Computed values

## Ge9SnSi2 [Cm], +4.5% uniaxial strain along [010], other dimensions held
DFT (r2SCAN) results
average distance from each atom to its closest neighbor: 2.467 Å
minimum distance from Sn to its nearest neighbors: 2.612 Å
d_max from Sn to its first coordination shell: 2.625 Å